With r²SCAN+SOC, we obtain for orthorhombic MgAg2TeSe4 in #74 an electronic DOS in a window of about ±0.4 eV centered on the Fermi energy of 0.283 states/eV per atom.

With HSE06 hybrid DFT, we obtain for Mg7YZn5 in Cm an electronic DOS in a window of about ±0.4 eV centered on the Fermi energy of 0.261 states/eV per atom.

With r2SCAN meta-GGA, we obtain for Ru substituting for Al (site 1 of 3) in WAl5 in P6322 (1 in 40) an electronic DOS in a window of about ±0.4 eV centered on the Fermi energy of 0.281 states/eV per atom.

Calculations on a Sn-on-Cr substitution in L12-ordered CrPt3 (1 out of 8) with N12 yield an electronic DOS in a window of about ±0.4 eV centered on the Fermi energy of 1.121 states/eV per atom, a spin polarization around the Fermi energy of 55.20 % and a largest local spin magnetic moment μ_spin of 2.689 Bohr magnetons.

Calculations on orthorhombic Ba4Ag3Cu in #25 with DFT-LDA yield an electronic DOS in a window of about ±0.4 eV centered on the Fermi energy of 0.689 states/eV per atom.

Calculations on trigonal Ta5Mo4 in #164 with HSE06 hybrid DFT yield an electronic DOS in a window of about ±0.4 eV centered on the Fermi energy of 0.664 states/eV per atom.

With HSE06 hybrid DFT, we obtain for a Re-on-Ta substitution in cubic TaCo2 in #227 (1 out of 8) an electronic DOS in a window of about ±0.4 eV centered on the Fermi energy of 0.552 states/eV per atom, a spin polarization around the Fermi energy of -2.97 % and a largest local spin magnetic moment μ_spin of 2.256 Bohr magnetons.

With r²SCAN-L, we obtain for a Pb-on-Al substitution (site 9 of 9) in tetragonal PtAgCuAl9 in #99 (1 out of 36) an electronic DOS in a window of about ±0.4 eV centered on the Fermi energy of 0.311 states/eV per atom.

With HSE06 hybrid DFT, we obtain for an As-on-Sn substitution in tetragonal V3Sn in #123 (1 out of 8) an electronic DOS in a window of about ±0.4 eV centered on the Fermi energy of 0.637 states/eV per atom.

With DFT (PBEsol), we obtain for YPdAs2 in C2/m (remark: doubtful: it relaxed to a cell whose proportions differ from the given one's by over 8%) an electronic DOS in a window of about ±0.4 eV centered on the Fermi energy of 0.633 states/eV per atom.

Calculations on a neutral N vacancy in rhombohedral Zr3N2 in #167 (supercell of 30 atoms) with optB88-vdW yield an electronic DOS in a window of about ±0.4 eV centered on the Fermi energy of 0.586 states/eV per atom.

Calculations on a Co-on-Ni substitution (site 3 of 4) in monoclinic CaY3Ni8 in #8 (1 out of 24) with HISS yield an electronic DOS in a window of about ±0.4 eV centered on the Fermi energy of 0.398 states/eV per atom, a spin polarization around the Fermi energy of -18.25 %, a net spin magnetization integrated over the cell of 5.521 Bohr magnetons and a largest local spin magnetic moment μ_spin of 1.772 Bohr magnetons.

With DFT-LDA, we obtain for famatinite Cu3SbS4 an electronic DOS in a window of about ±0.4 eV centered on the Fermi energy of 0.296 states/eV per atom.

Calculations on a neutral Li interstitial in CuPt-ordered InGaSb2 in R3m (28-atom cell) with r2SCAN meta-GGA yield an electronic DOS in a window of about ±0.4 eV centered on the Fermi energy of 0.173 states/eV per atom.

With DFT (PBEsol), we obtain for a Sn-on-Co substitution in D019 WCo3 in #194 (1 out of 18) an electronic DOS in a window of about ±0.4 eV centered on the Fermi energy of 0.883 states/eV per atom, a net spin magnetization integrated over the cell of 0.000 Bohr magnetons and a largest local spin magnetic moment μ_spin of 0.000 Bohr magnetons.

With r2SCAN meta-GGA, we obtain for a Cd-on-Ta substitution in tetragonal TaPd in #129 (1 out of 16) an electronic DOS in a window of about ±0.4 eV centered on the Fermi energy of 0.468 states/eV per atom.

Calculations on a neutral Mg vacancy in hexagonal Mg3RhPd2Ga3 in #189 (supercell of 27 atoms) with r2SCAN meta-GGA (remark: doubtful: the cells may differ in a second way, such as a distortion that only some of them made, so their differences needn't come from the stated change) yield an electronic DOS in a window of about ±0.4 eV centered on the Fermi energy of 0.346 states/eV per atom.

Calculations on neutral O at an interstitial site in hexagonal HfMo2N3 in #182 (supercell of 36 atoms) with OFR2 yield an electronic DOS in a window of about ±0.4 eV centered on the Fermi energy of 0.338 states/eV per atom.

Calculations on a neutral In vacancy (site 3 of 5) in Ca3MgIn12 in P4/mmm (32-atom cell) with HSE06 hybrid DFT yield an electronic DOS in a window of about ±0.4 eV centered on the Fermi energy of 0.413 states/eV per atom.

Calculations on neutral antisite Cu on the Al sublattice (site 2 of 4) in triclinic Rh2CuAgAl8 in #2 (supercell of 24 atoms) with HSE06 hybrid DFT yield an electronic DOS in a window of about ±0.4 eV centered on the Fermi energy of 0.185 states/eV per atom.

Calculations on neutral He at an interstitial site in orthorhombic Ta13Mo3 in #38 (supercell of 32 atoms) with HSE12s yield an electronic DOS in a window of about ±0.4 eV centered on the Fermi energy of 0.859 states/eV per atom.

With rMS-RPBEl, we obtain for a Sn-on-Ti substitution in trigonal Ba3ScTi2O9 in #164 (1 out of 4) an electronic DOS in a window of about ±0.4 eV centered on the Fermi energy of 0.564 states/eV per atom, a spin polarization around the Fermi energy of -3.74 %, a net spin magnetization integrated over the cell of 0.223 Bohr magnetons and a largest local spin magnetic moment μ_spin of 0.026 Bohr magnetons.

With rev-vdW-DF2, we obtain for a neutral Sr vacancy in hexagonal ordered Sr0.5Ca0.5Ni2Sn in #187 (supercell of 32 atoms) an electronic DOS in a window of about ±0.4 eV centered on the Fermi energy of 0.682 states/eV per atom.

Calculations on a Pb-on-Ti substitution in hexagonal Ti2NAs in #194 (1 out of 16) with r²SCAN+rVV10+SOC yield an electronic DOS in a window of about ±0.4 eV centered on the Fermi energy of 0.420 states/eV per atom.